Calculated properties

Crystal & Symmetry & Case & Theory & Remark & Result & measured \\
\hline
CdHgZn2O4 & R3m, no. 160 & - & DFT (LDA) & - & cell volume per atom 13.6 Å^3/atom & - \\
B2CS & I-42d, no. 122 & - & DFT (LDA) & - & enthalpy of formation -0.28 eV/atom & - \\
RaMg2S2O & Immm & - & hybrid DFT (HSE06) & - & theoretical minimum direct band gap 3.229 eV & - \\
RbScSe2 & P-3m1, no. 164 & - & TASK & - & mh* (harmonic average over directions) 0.481 m₀ & - \\
Hf6NiGe2 & P-62m, no. 189 & - & WC & - & DOS within ~0.2 eV of EF 0.949 states/eV per atom & - \\
rock-salt ZrC & Fm-3m & -3% biaxial strain in the (110) plane & hybrid DFT (HSE06) & without LO-TO splitting & highest optical phonon frequency at Γ 508 cm^-1 & unstrained ZrC (Fm-3m): zone-centre TO phonon = 13 THz, or 434 cm⁻¹ (zone-centre optical mode, TO and LO not distinguished) \\
Sb3AlN3As & Pm, no. 6 & - & DFT-PBEsol & - & cell volume per atom 18.2 Å^3/atom & - \\
SrNbNO2 & I4cm, no. 108 & +1% uniaxial deformation along [110] & SevenNet-l3i5+D3(BJ) (machine-learned potential) & - & wavenumber of the lowest-lying optical phonon at the Brillouin zone centre (negative if imaginary) 94.13 cm^-1 & - \\
BaCa2Ag & P4/mmm, no. 123 & - & MACE-MPA-0 (machine-learned potential) & - & bulk modulus B0 19 GPa & - \\
AgZnGaAl2 & I4mm, no. 107 & keeping the MgZnGaAl2 lattice & hybrid DFT (HSE06) & - & DOS within ~0.2 eV of EF 0.244 states/eV per atom & - \\
Cu2HgBr2ClI & P1, no. 1 & - & DFT-PBEsol & - & effective mass of electrons 0.17 m₀ & - \\
Ta3Rh5 & Cmmm, no. 65 & (001) biaxial strain, ε = +1.6% & MACE-MPA-0 (machine-learned potential) & - & wavenumber of the lowest-lying optical phonon at the Brillouin zone centre (negative if imaginary) 83.49 cm^-1 & - \\
NaLuO2 & P63/mmc, no. 194 & -2% uniaxial deformation along [1-100] & DFT (r2SCAN) & - & a-axis length 3.262 Å; cell length c 11.21 Å; mass density 7.306 g/cc; ⟨dNN⟩ 2.279 Å; shortest O–neighbor distance in the first coordination shell 2.215 Å; largest O–ligand distance in the first coordination shell 2.516 Å & - \\
GaB3N2P2 & Imm2, no. 44 & - & vdW-DF-cx & - & theoretical minimum direct band gap 1.094 eV & - \\
Cd5S4Se & R3m, no. 160 & - & B3LYP & - & wavenumber of the lowest-lying optical phonon at the Brillouin zone centre (negative if imaginary) 29.47 cm^-1 & - \\
Hg2Zn3S2Te3 & Imm2 & - & HSE12+SOC & - & theoretical VBM–CBM gap 0.82 eV & - \\
ZrSn2 & Cmcm, no. 63 & - & DFT-PBEsol & - & wavenumber of the lowest-lying optical phonon at the Brillouin zone centre (negative if imaginary) 72.82 cm^-1 & - \\
B1 magnesium telluride & - & - & DFT-PBEsol & - & bulk modulus B0 50 GPa & - \\
Pb3CdSTe3 & R3m, no. 160 & - & PET-MAD-S 1.6 (machine-learned potential) & - & cell volume per atom 31.1 Å^3/atom & - \\
In2TeS & Pmn21 & - & r2SCAN+D4 & - & theoretical VBM–CBM gap 1.46 eV & - \\
ScMnNiPt & F-43m & on the lattice of ScMnRhPt & DFT (r2SCAN) & - & ⟨dNN⟩ 2.736 Å; average nearest-neighbor distance at the 8-coordinate Ni site 2.736 Å & - \\
NbIr3 & Pm-3m, no. 221 & +1% uniaxial deformation along [111] & DFT (r2SCAN) & - & wavenumber of the lowest-lying optical phonon at the Brillouin zone centre (negative if imaginary) 131.5 cm^-1 & - \\
Ge3C & R3m & -1.5% uniaxial strain along [11-20] & DFT-PBEsol & - & cell volume per atom 17.0 Å^3/atom & - \\
W2Mo & Cmmm & - & r2SCAN+D3(BJ) & - & DOS within ~0.2 eV of EF 0.447 states/eV per atom & - \\
In2GaAl2P5 & I-4m2, no. 119 & - & TPSSh & - & theoretical minimum direct band gap 2.151 eV & - \\
Cs2AgCl7 & I4/mmm, no. 139 & - & DFT-PBEsol & - & cell volume per atom 29.7 Å^3/atom & - \\
Hf3ZrSn2C2 & P3m1, no. 156 & - & SCAN & - & DOS within ~0.2 eV of EF 0.362 states/eV per atom & - \\
In2S2Se & R-3m, no. 166 & - & vdW-DF-cx & - & enthalpy of formation -0.65 eV/atom & - \\
Ta5V & P4/mmm, no. 123 & - & HSEsol & - & wavenumber of the lowest-lying optical phonon at the Brillouin zone centre (negative if imaginary) 48.05 cm^-1 & - \\
Ga2Al & P4/mmm, no. 123 & - & SOGGA & - & cell volume per atom 17.4 Å^3/atom & - \\
Ga2AlB2N5 & R3m, no. 160 & - & DFT-PBEsol & - & bulk modulus B0 234 GPa & - \\
Cd2SnS2Te & P3m1, no. 156 & - & vdW-DF-cx & - & enthalpy of formation -0.37 eV/atom & - \\